Mo2TiZrS8 in Cm; HSE12 (remark: doubtful: it includes the strain energy of another functional's geometry); energy of mixing from TiMoS4 and ZrMoS4 in the Pm structure: 7.121 meV/atom